Calculated properties

According to MACE-MPA-0 (machine-learned potential), FeNiC2O6 (R-3) (remark: not the ground state) has a C$_{44}$ of 34.72 GPa.